Calculations on TiFe<sub>7</sub> (Pmmm) with r²SCAN yield an E<sub>form</sub> of -0.05 eV per atom.
Calculations on arsenopyrite FeAsS with G0W0 with the Wannier-Mott model (from r2SCAN) (remark: estimated for the indirect exciton, with the direct one at 0.96 eV, and with the binding by the Wannier-Mott model) yield a computed E<sub>g</sub>^opt (G0W0+BSE) of 0.85 eV. Measurements on it find a band gap of 0.78 eV.
With r2SCAN, with a whole hole, we obtain for MnCr(PO4)2 (P21/m) a X-ray absorption cross section at the first maximum of the phosphorus K edge in the full-core-hole approximation of 0.751 Mb, a P K-edge first-peak energy with a full core hole of 2152.52 eV, a P K-edge energy at the first inflection point (full core hole) of 2151.6 eV and a position of the phosphorus K-edge absorption maximum in the full core-hole (FCH) approximation of 2152.5 eV.
Calculations on Ca2CoTeO6 (P21/c) (temperature: 300) with Boltzmann equation in PET-OMat, on a structure that the potential relaxed and DFT didn't yield a MLIP-BTE average phonon linewidth normalized by frequency at 300 K of 2.59 %, a wave-like tunneling fraction of κ<sub>L</sub> at 300 K from the Boltzmann transport equation with a machine learning potential of 13.21 %, a four-phonon scattering rate normalized to the total rate for heat-carrying phonons at 300 K (BTE with MLP force constants) of 8.2 % and a mean free path above which phonons carry half of the heat at 300 K (Boltzmann transport, machine-learned potential) of 14.5 nm.